Computed values

CCSD(T)//ωB97X-D3(BJ) predicts that the gas-phase dissociation YCl2(SMe) → YCl(SMe) + Cl (remark: not checked against measurements) has a bond cleavage energy at 0 K of 5.38 eV.